- zinc blende GaN doped with 41.7% Y on the cation sites, 0 GPa, Ga$_{28}$Y$_{20}$N$_{48}$ quasirandom supercell, single configuration: r2SCAN meta-GGA (remark: not checked against measurements) relative energy with respect to the wurtzite phase 81.7 meV per formula unit
- gas-phase reaction TiEtCl3 → TiCl3 + Et: a collision-limit estimate on CCSD(T)//PBE0-D3(BJ) (remark: not checked against measurements) log₁₀ of the upper-bound high-pressure-limit rate coefficient in s⁻¹ at 200 °C -5.0, log₁₀ of the upper-bound high-pressure-limit rate coefficient in s⁻¹ at 300 °C -0.9, log₁₀ of the upper-bound high-pressure-limit rate coefficient in s⁻¹ at 400 °C 2.1
- gas-phase dissociative electron attachment e⁻ + GaMe2(CH2SiMe3) → GaMe2⁻ + CH2SiMe3: PBE0-D3(BJ)//ωB97X-D3(BJ) (remark: not checked against measurements) reaction threshold energy from thermochemistry at 0 K 2.31 eV
- bare C54-phase TiSi$_{2}$(001), C atom (bonded to 3 H and C; one of 2 alike) of intact adsorbed iPrOH, adsorption density 0.64 nm⁻²: PBEsol ΔSCF on r²SCAN+rVV10 geometries (remark: not checked against measurements; the thin slab distorts; the surface is metastable, as it has a lower form; the hole is probably overscreened in this small cell) core-level C 1s binding-energy shift (relative to C bonded to 3 H and C in gaseous iPrOH, after adding the adsorbate-free surface's work function) -0.86 eV
- NHNH* → NHN* + H* on Mo(110): rev-vdW-DF2 (remark: not checked against measurements) reaction energy with each species adsorbed separately -0.49 eV
- surface reaction CH$_{3}$N(C)CHCH_ads → CH$_{3}$N(C)CHC_ads + H_ads on CoAl(110), Al/Co termination: r²SCAN+rVV10//rev-vdW-DF2 (remark: not checked against measurements; the energy of spin polarization is rev-vdW-DF2's; the program warned about an electronic state; the slab's lower magnetic state isn't used) reaction energy with each species adsorbed separately -0.38 eV
- electron-attachment-induced cleavage of vapor-phase TaCl$_{5}$(PH$_{3}$) into neutral TaCl$_{4}$(PH$_{3}$) and the atomic chlorine anion: r²SCAN-D4//ωB97X-D3(BJ) (remark: not checked against measurements) reaction threshold energy from thermochemistry at 0 K 0.22 eV
- isolated Ru adatom on Ru(0001) with in-surface Ge at a concentration of 1/4 ML: transition-state theory on PBEsol (remark: not checked against measurements; the added element's arrangement is assumed; the prefactor is assumed, and may be tenfold off) surface exchange rate per path for the adatom at 25 °C 1.3 s⁻¹, surface exchange rate per path for the adatom at 100 °C 420 s⁻¹, surface exchange rate per path for the adatom at 250 °C 310000 s⁻¹, surface exchange rate per path for the adatom at 400 °C 1.2e+07 s⁻¹
- Langmuir–Hinshelwood step RhH(PF$_{3}$)$_{4}$* + H* → Rh(PF$_{3}$)$_{4}$* + H$_{2}$* on the Si termination of RhSi(011) (structure type MnP, lattice constants b < a < c): rev-vdW-DF2 (remark: this method puts whole depositions too far uphill) reaction energy with each species adsorbed separately -0.40 eV
- zirconium-doped rocksalt Al$_{0.75}$Sc$_{0.25}$N, dopant site fraction 6.25%, compensating cation-vacancy site fraction 2.08%, 0 GPa, Al$_{32}$Sc$_{12}$Zr$_{3}$N$_{48}$ quasirandom supercell, single configuration: r2SCAN meta-GGA (remark: the same calculation in r2SCAN+rVV10 missed its lab check) relative energy with respect to the wurtzite phase 163.0 meV per formula unit
- CHCHCO* → CCHCO* + H* on Co(0001): r²SCAN+rVV10//rev-vdW-DF2 (remark: not checked against measurements) reaction energy with each species adsorbed separately 0.21 eV
- t-phase ZrO$_{2}$ (P42/nmc) with 9.38% Zn (cation-site basis) and 4.69% compensating O vacancies (O-site basis), 0 GPa, Zr$_{29}$Zn$_{3}$O$_{61}$ quasirandom supercell, single configuration: r2SCAN meta-GGA (remark: not checked against measurements; the tetragonal cell is distorted, and is tetragonal only on average) average ion-clamped dielectric constant ε$_{∞}$ 4.91
- 4H-SiC(0001) with a monolayer of H (one on each outermost Si atom), etch step (*C)3SiH + O(g) → (*C)3Si• + OH(g) (O• taking H), 0.98 nm² surface cell: r²SCAN+rVV10 (remark: this method missed its lab check on barriers; no saddle was found; on the hexagonally stacked one of this polytype's two terraces; other bonds change too; semilocal DFT tends to lower or remove radicals' barriers) effective activation energy E$_{a}$,eff (largest rise from any state to any subsequent state, desorption included) 1.47 eV
- borophosphosilicate glass with three B and two P to 14 Si (modelled as Si28B6P4O75), reaction Si-O + HF → Si-F + H-O of one molecule with one Si-O bond, at one 1.63 Å bond picked for a low transition state, with the attacked Si bonded to 4 O, and the leaving O to 2 Si at an angle of 126° to the bond: PBE0-D3(BJ) on r²SCAN+rVV10 geometries (remark: barely checked against measurements; the glass is a bond-switching model; probably about 0.2 eV too low, to judge by coupled cluster on molecules; the highest of 2 saddles) barrier height ΔE‡ relative to the infinitely separated molecule and glass 0.68 eV, energy barrier relative to the most stable pre-reaction complex at the bond 0.85 eV
- monoclinic (P21/c) HfO2 with Al on 12.5% of the cation sites and compensating vacancies on 3.12% of the O sites, with the dopants filling adjacent cation planes in turn, normal to the polar phase's b axis, stress-free, Hf28Al4O62 cell: HSE06 on r²SCAN+rVV10 geometries (remark: not checked against measurements) total energy difference with respect to the polar Pca2_1 polymorph -71.8 meV per formula unit
- indium gallium zinc oxide (InGaZnO$_{4}$) in P2/m, S$_{\mathrm{O}}$, Ga and Zn ordered in rows, charge +1, spin 1/2, on the O site with 2 Ga and 2 Zn at a mean 2.03 Å, about Cs symmetry, nucleus: Ga with 3 O at 1.82 to 1.89 Å and 1 S at 2.25 Å, 2.25 Å from the atom with the most spin, mean of 2 alike: HSE06 hybrid DFT (remark: this charge is never the stable one; the isotropic part lacks core polarization) gallium-69 contact hyperfine constant -36.2 MHz, axial hyperfine coupling constant b of ⁶⁹Ga (with A∥ = a + 2b) -1.14 MHz
- β-Si3N4(0001) with 6.0 NH2 and 6.0 NH per nm², N atom (in F5H5HfN3W; bonded to W and Hf; accepting an H bond from N) of the adsorbed product of the step Hf-N-H* + WF6 → Hf-N-WF5* + HF (earlier: HfCl4 binds at N-H and loses Cl as HCl, then NH3 replaces the grafted group's Cl with NH2, releasing HCl (three times)), coverage 0.67 per nm²: r²SCAN ΔSCF on r²SCAN+rVV10 geometries (remark: its lab check passed, but had no case like this; the product may have lower forms) N 1s binding energy (referenced to the vacuum level of the adsorbate-free surface, calibrated to one measured line) 400.46 eV, nitrogen 1s core-electron binding energy shift (ΔCEBE) from the same level in the substrate 0.04 eV, initial-state component of the N 1s binding energy shift with respect to the substrate line 0.22 eV, core-hole screening contribution to the N 1s BE shift relative to the substrate signal -0.18 eV
- Au single atom on defective free-standing 1H-MoS$_{2}$ monolayer with a seven-atom vacancy (1 Mo + its 6 S neighbours): rev-vdW-DF2 on r²SCAN+rVV10 geometries (remark: the same calculation in r2SCAN+rVV10 missed its lab check; the empty opening is metastable) −ΔE$_{ads}$ at the most stable site, relative to the free atom 5.83 eV, energy of the lowest-energy site referenced to the adatom on the pristine sheet -4.93 eV
- monoclinic HfO$_{2}$(-111) ALD starting surface with 2.3 terminal hydroxyls and 2.3 bridging hydroxyls (OH) per nm², reaction O-H* + HfCp2Me2 → O-Hf(C5H5)2Me* + CH4 (first ligand exchange), 1.31 nm² surface cell: r²SCAN+rVV10 (remark: this method missed its lab check on barriers) surface reaction barrier from the adsorbed reactant, E$_{act}$ 0.42 eV, E$_{TS}$ relative to separated reactants -0.80 eV, energy barrier of the reverse surface reaction, from adsorbed products 2.14 eV, E$_{a}$,overall incl. desorption (largest energy increase from any state to a later one) 0.42 eV
- the gas-phase ion-pair formation e⁻ + SiHF2Br → SiHFBr⁺ + F⁻ + e⁻: B2GP-PLYP-D3(BJ)//ωB97X-D3(BJ) (remark: not checked against measurements) reaction threshold energy from thermochemistry at 0 K 11.23 eV
- clean Pt(111) surface, reaction Hf(NEtMe)4 → Hf(NEtMe)3* + NEtMe* (Hf(NEtMe)4 = tetrakis(ethylmethylamido)hafnium), 1.07 nm² supercell: rev-vdW-DF2//r²SCAN+rVV10 (remark: r2SCAN+rVV10 missed its lab check on barriers; crowded by its periodic images; its electronic state is in doubt; the saddle may be that of another motion) E$_{TS}$ − E$_{IS}$, with the adsorbed state as initial state (IS) 0.65 eV, E$_{TS}$ relative to the separated reactants -2.76 eV
- single Nb_Si defect 4.6 Å beneath the Si-terminated NiSi$_{2}$(111) surface: rev-vdW-DF2 (remark: this method missed its lab check on pure metals) E$_{f}$(Nb_Si) with respect to solid Nb and Si 0.64 eV
- dissociation of [Pb(H$_{2}$PO$_{4}$)(H$_{2}$O)$_{4}$]⁺ into [Pb(HPO$_{4}$)(H$_{2}$O)$_{3}$], H$_{2}$O and H⁺ in water, ligand, in any protonation state: phosphate: ωB97M-V/SMD//B3LYP-D4 with no outer waters and a literature proton hydration energy (remark: this method missed its lab check; the method's mean absolute error on like measurements is 4.1 log units) acid dissociation exponent at 25 °C 1.1, ΔG°_rxn(25 °C) 6.3 kJ mol⁻¹
- interstitial H in amorphous In-Zn-O with an In/Zn atomic ratio of 2/1, mean over 4 sites with 2 Zn around the site, Fermi level at the conduction band minimum, against ½H2: HSE06 hybrid DFT (remark: a learned potential made the glass; not checked against measurements; some of its traps are shallow in r2SCAN, and may ionise in a larger cell) energy of formation at charge -1, taking only the hydride form for charge -1 1.13 eV